| crystal | system | method | mean nearest-neighbor separation [Å] | thickness between the outermost atoms [Å] | first-neighbor distance from a substitutional site to the film's host atoms [Å] |
|---|---|---|---|---|---|
| Mg2InN | (11-20)-oriented film, slab thickness of about 8 Å, indexed in the ordered cell, In atoms nearest the surface replaced with Sc | GGA-PBEsol | 2.275 | 6.274 | 2.916 |